crystal & system & theory & remark & E$_B$(Mo 3d5/2) (E$_F$ = 0, calibrated to one experimental line) [eV] & Mo 3d5/2 chemical shift referenced to the substrate's own Mo 3d5/2 line [eV] & initial-state contribution to the Mo 3d5/2 core-level shift relative to the substrate peak [eV] & final-state (screening) contribution to the Mo 3d5/2 binding energy shift from the substrate line [eV] \\
\hline
pristine Mo(110) & surface Mo atom (bonded to H and 10 Mo, and to O of the adsorbate; 0.1 Å above the adsorbate-free surface's top heavy atom) beside reacted MeOH (split into CH3O (on Mo) and H (on Mo)), adsorbed at an areal density of 0.89/nm² & r2SCAN ΔSCF on r2SCAN+rVV10 geometries & other products may be lower & 227.92 & 0.02 & 0.17 & -0.15 \\